Calculated properties

## baryte (BaSO4), Y-on-Ba substitution, at the chemical potential limit most favorable to the defect
r2SCAN with HSE06 band edges results
formation energy with the Fermi level at midgap: 1.51 eV

## Zn2Sr3 (space group R-3c)
r2SCAN meta-GGA results
unsigned quadrupole coupling constant (QCC) of Zn: 10.2 MHz
max. NQR freq. (Zn): 3.07 MHz

## FeMnBiSrO6 (space group R3)
r2SCAN+U results
widest gap in the phonon density of states: 69 cm-1

## BaH2SiP4O14 (space group P-1), at 600 K
r2SCAN meta-GGA results
κL ∥ a (within one 100 nm grain): 2.5 W/(m·K)

## SrZn2O3 (space group Immm), Co on Zn's site
r2SCAN with HSE06 band edges results
remark: further charges may be stable
double donor level (+2/+1) above Ev: 0.65 eV

## δ-ZnCl2(010) on a cubic PbS(110) substrate
r2SCAN+rVV10 with HSE06 band edges results
remark: this method missed its lab check
conduction band offset Ec(film) − Ec(substrate): 2.66 eV

## Os2Rb3CsO8 (space group P-3m1), Os-189 Moessbauer spectrometry
r2SCAN meta-GGA results
Os quadrupole coupling constant: -1.32 mm/s
principal component of the electric field gradient at the osmium site: -1.85 ×10²¹ V/m²
Os-site field-gradient asymmetry parameter: 0.03

## KPrTe2 (space group R-3m)
r2SCAN + SOC results
thermopower S (undoped, T = 600 K): -82 μV/K

## LiNbO3-type SnZnO3, neutral vacancy on the Sn sublattice, at the Sn-rich extreme
r2SCAN meta-GGA results
E_form: 10.49 eV

## CoF3 (space group P3_121)
r2SCAN+U shifted to the HSE06 gap results
static index of refraction (electronic only): 1.63
high-frequency dielectric constant: 2.64
n at 589 nm: 1.67
birefringence Δn at long wavelengths: 0.015
birefringence value (Δn) at λ = 589 nm: 0.017
Abbe's number: 20
observed: CoF3 (R-3c): refractive index = 1.726 (at 589 nm, along c)

## Cu4NaF8 (space group C2/m)
HSE06 hybrid DFT results
theoretical band gap Eg: 0.20 eV

## Al4Au4Ca (space group P4_2/nmc)
r2SCAN meta-GGA results
principal component of the electric field gradient at the gold site: -18.8 ×10²¹ V/m²
Au-site field-gradient asymmetry parameter: 0.09

## Cs6I5 (space group C2/m)
r2SCAN+rVV10 results
theoretical lowest direct bandgap: 0.76 eV
theoretical band gap including spin-orbit coupling: 0.60 eV

## AuMn4GeC2 (space group P-6m2)
r2SCAN + SOC results
MAE density: 0.21 MJ/m³
magnetic anisotropy energy (MAE): 0.030 meV per magnetic atom

## Nb2ZnBa3O9 (space group P-3m1), Co-on-Zn substitution
r2SCAN with HSE06 band edges results
remark: further charges may be stable
acceptor level (0/-1) below Ec: 0.71 eV

## SrNb2O6 (space group P21/c), W on Nb's site, site 4e at 0.01 0.53 0.14
r2SCAN with HSE06 band edges results
E_ZPL (hole capture, initial charge 0): 4.08 eV
relaxation energy E_rel (hole capture, initial charge 0): 0.76 eV
avg. phonon energy (h⁺ capture at q = 0): 84 meV
lower limit of the Huang-Rhys parameter for hole capture at q = 0: 9.1
crossing-point barrier for nonradiative multiphonon hole capture by the center in charge state 0: 3.60 eV
emission peak energy for radiative hole capture in charge state 0: 3.32 eV

## Ba2PtAg (space group Amm2)
r2SCAN meta-GGA results
principal component of the electric field gradient at the platinum site: 12.4 ×10²¹ V/m²
Pt-site field-gradient asymmetry parameter: 0.44

## AlIr2LaCa (space group Imm2)
r2SCAN meta-GGA results
principal component of the electric field gradient at the iridium site: -38.9 ×10²¹ V/m²
Ir-site field-gradient asymmetry parameter: 0.56
unsigned quadrupole coupling constant (QCC) of Ir: 767 MHz
max. NQR freq. (Ir): 403 MHz

## VMn3Se4 (space group Cmm2)
r2SCAN+rVV10 results
E_form: -0.80 eV/atom

## PrCu3Fe4O12 (space group Im-3), at 600 K
r2SCAN+U results
κph: 5.7 W/(m·K)
lattice contribution to the thermal conductivity with 100 nm grains: 3.9 W/(m·K)
lattice thermal diffusivity: 1.5 mm²/s
wave-like tunneling share of κL in percent: 12

## Fd-3m Bi2Ir2O7(110) on Pm-3m ThRh3(110)
r2SCAN+rVV10 results
remark: the work of separation and contact potential missed their lab checks
work of separation per unit area: 3.47 J m⁻²
contact potential difference V_CPD: 0.79 eV

## LaHfTaO6 (space group P-31c), electrons
HSE06 + SOC results
300 K Seebeck coefficient when doped to 1e+18 carriers per cubic centimeter: -729 μV/K
300 K Seebeck coefficient when doped to 1e+19 carriers per cubic centimeter: -531 μV/K
300 K Seebeck coefficient when doped to 1e+20 carriers per cubic centimeter: -335 μV/K
300 K Seebeck coefficient when doped to 1e+21 carriers per cubic centimeter: -154 μV/K

## AlRh6Cr (space group P4/mmm)
r2SCAN meta-GGA results
mean spins by Hirshfeld partitioning (Cr): 2.42 μB

## PdS2O6F2 (space group P-3), for T = 300 K
r2SCAN+rVV10 results
cutoff frequency for 50% of the phonon heat transport: 44 cm-1

## CmIrO4 (space group P2_1/c)
r2SCAN meta-GGA results
principal component of the electric field gradient at the iridium site: 7.39 ×10²¹ V/m²
Ir-site field-gradient asymmetry parameter: 0.99
unsigned quadrupole coupling constant (QCC) of Ir: 146 MHz
max. NQR freq. (Ir): 83.9 MHz

## BaAg2O4 (space group I41/a), holes
HSE06 + SOC results
remark: The holes are so heavy that they may hop rather than move in bands, which the calculation assumes
600 K Seebeck coefficient when doped to 1e+18 carriers per cubic centimeter: 861 μV/K
600 K Seebeck coefficient when doped to 1e+19 carriers per cubic centimeter: 662 μV/K
600 K Seebeck coefficient when doped to 1e+20 carriers per cubic centimeter: 464 μV/K
600 K Seebeck coefficient when doped to 1e+21 carriers per cubic centimeter: 266 μV/K

## AuRhBaP (space group P4/nmm), Au-197 Moessbauer spectrometry
r2SCAN meta-GGA results
quadrupole splitting ΔEQ of Au: 4.49 mm/s
principal component of the electric field gradient at the gold site: 42.3 ×10²¹ V/m²
Au-site field-gradient asymmetry parameter: 0.00

## AgCeSb2 (space group P4/nmm)
r2SCAN+rVV10 results
ε1 at 633 nm: 5.9

## CrTiAs2 (space group P-3m1)
r2SCAN + SOC results
m_orb(Cr) for M ∥ a: -0.007 Bohr magnetons
orbital moment per Cr atom for M ∥ [−0.14 −0.27 1]: -0.009 Bohr magnetons

## Zn5Pd2Ir (space group I4/mmm), Ir-193 Moessbauer spectrometry
r2SCAN meta-GGA results
quadrupole splitting ΔEQ of Ir: -1.48 mm/s
principal component of the electric field gradient at the iridium site: -9.60 ×10²¹ V/m²
Ir-site field-gradient asymmetry parameter: 0.00

## Ga3Ir2Hf3 (space group P-62m)
r2SCAN meta-GGA results
principal component of the electric field gradient at the hafnium site: 27.2 ×10²¹ V/m²
unsigned quadrupole coupling constant (QCC) of Hf: 2213 MHz
max. NQR freq. (Hf): 467 MHz
principal component of the electric field gradient at the iridium site: 24.1 ×10²¹ V/m²
Ir-site field-gradient asymmetry parameter: 0.00

## Y2Ir2O7 (space group Fd-3m), neutral O vacancy, site 48f at 0.41 0.12 0.12, O-rich
r2SCAN meta-GGA results
E_form: 3.95 eV